Calculated properties

ScVIr2Sb2 (space group Pmn21) / r²SCAN / scandium electric field gradient (V_zz) 1.06 ×10²¹ V/m² / EFG asymmetry parameter η at the Sc site 0.23 / magnitude of C_Q(Sc) 5.64 MHz / highest Sc NQR frequency 1.20 MHz / vanadium electric field gradient (V_zz) -1.33 ×10²¹ V/m² / EFG asymmetry parameter η at the V site 0.18
Ga₁₆Fe₃Sc₄ (space group P4/mmm, No. 123) / r²SCAN / scandium electric field gradient (V_zz) 1.04 ×10²¹ V/m² / EFG asymmetry parameter η at the Sc site 0.59 / magnitude of C_Q(Sc) 5.56 MHz / highest Sc NQR frequency 1.15 MHz
V₃CoO₈ (space group P1, No. 1) / r2SCAN+U / cobalt electric field gradient (V_zz) -0.48 ×10²¹ V/m² / EFG asymmetry parameter η at the Co site 0.36 / magnitude of C_Q(Co) 4.86 MHz / highest Co NQR frequency 1.03 MHz
Ag₄Mg₂Ba₃ (space group C2/m, No. 12) / r²SCAN / magnesium electric field gradient (V_zz) 0.29 ×10²¹ V/m² / EFG asymmetry parameter η at the Mg site 0.87 / magnitude of C_Q(Mg) 1.38 MHz / highest Mg NQR frequency 0.374 MHz
Bi₂SnIn₇ (space group P-1, No. 2) / r2SCAN+rVV10 / tin electric field gradient (V_zz) -6.46 ×10²¹ V/m² / EFG asymmetry parameter η at the Sn site 0.74 / bismuth electric field gradient (V_zz) -24.3 ×10²¹ V/m² / EFG asymmetry parameter η at the Bi site 0.58 / magnitude of C_Q(Bi) 247 MHz / highest Bi NQR frequency 40.1 MHz
AuPt₄Sr₂Si₃ (space group P-4m2, No. 115) / r²SCAN / strontium electric field gradient (V_zz) 2.35 ×10²¹ V/m² / EFG asymmetry parameter η at the Sr site 0.25 / magnitude of C_Q(Sr) 17.4 MHz / highest Sr NQR frequency 2.88 MHz
AlIn₂Ca₈ (space group Immm, No. 71) / r²SCAN / indium electric field gradient (V_zz) -5.63 ×10²¹ V/m² / EFG asymmetry parameter η at the In site 0.38 / magnitude of C_Q(In) 105 MHz / highest In NQR frequency 17.3 MHz / aluminum electric field gradient (V_zz) -1.19 ×10²¹ V/m² / EFG asymmetry parameter η at the Al site 0.72
Sn4Te3Se (space group P2/c) / r2SCAN+rVV10 / selenium electric field gradient (V_zz) 1.61 ×10²¹ V/m² / EFG asymmetry parameter η at the Se site 0.35
Ni₇Cr (space group P-6m2, No. 187) / r²SCAN / chromium electric field gradient (V_zz) 0.06 ×10²¹ V/m² / EFG asymmetry parameter η at the Cr site 0.00 / magnitude of C_Q(Cr) 0.235 MHz / highest Cr NQR frequency 0.117 MHz
ordered CrAs₀.₅P₀.₅ (space group Pmmn, No. 59) / r²SCAN / chromium electric field gradient (V_zz) -2.31 ×10²¹ V/m² / EFG asymmetry parameter η at the Cr site 0.48 / magnitude of C_Q(Cr) 8.38 MHz / highest Cr NQR frequency 4.35 MHz / arsenic electric field gradient (V_zz) 2.19 ×10²¹ V/m² / EFG asymmetry parameter η at the As site 0.08
TiLa₃Se₆ (space group Cmc2₁, No. 36) / r2SCAN+rVV10 / titanium electric field gradient (V_zz) 5.46 ×10²¹ V/m² / EFG asymmetry parameter η at the Ti site 0.56 / magnitude of C_Q(Ti) 32.6 MHz / highest Ti NQR frequency 6.76 MHz
Ru₂La₃Ge₇ (space group Cmmm, No. 65) / r²SCAN / ruthenium electric field gradient (V_zz) -1.78 ×10²¹ V/m² / EFG asymmetry parameter η at the Ru site 0.71 / magnitude of C_Q(Ru) 19.8 MHz / highest Ru NQR frequency 5.49 MHz
Sc₄GeC₂Sb (space group P-6m2, No. 187) / r²SCAN / antimony electric field gradient (V_zz) -35.8 ×10²¹ V/m² / EFG asymmetry parameter η at the Sb site 0.00 / magnitude of C_Q(Sb) 470 MHz / highest Sb NQR frequency 141 MHz
Cs₂LiCoC₆N₆ (space group Fm-3m, No. 225) / r²SCAN / cesium electric field gradient (V_zz) 0.00 ×10²¹ V/m² / lithium electric field gradient (V_zz) 0.00 ×10²¹ V/m² / cobalt electric field gradient (V_zz) 0.00 ×10²¹ V/m² / carbon electric field gradient (V_zz) -5.37 ×10²¹ V/m² / EFG asymmetry parameter η at the C site 0.00 / nitrogen electric field gradient (V_zz) -7.80 ×10²¹ V/m²
Li3Pt2As (space group I41/amd) / r²SCAN / arsenic electric field gradient (V_zz) 4.59 ×10²¹ V/m² / EFG asymmetry parameter η at the As site 0.00 / magnitude of C_Q(As) 34.5 MHz / highest As NQR frequency 17.2 MHz
MgB12 (space group Fm-3m) / r²SCAN / magnesium electric field gradient (V_zz) 0.00 ×10²¹ V/m² / boron electric field gradient (V_zz) 1.51 ×10²¹ V/m² / EFG asymmetry parameter η at the B site 0.83 / magnitude of C_Q(B) 1.48 MHz / highest B NQR frequency 0.821 MHz